DFT results

## hexagonal lanthanum oxide, Zn$_{La}$ center, charge 0, spin 1/2, about Cs symmetry, nucleus: La with 7 O at 2.31 to 2.70 Å, 2.7 Å from the atom with the most spin
DD-PBE0 on HSE06 geometries results
remark: a lower, rearranged state exists; the isotropic part lacks core polarization
¹³⁹La isotropic hyperfine coupling constant: -9.36 MHz
¹³⁹La dipolar hyperfine term A$_{dip}$ (A∥ = A$_{iso}$ + 2A_dip): 25.1 MHz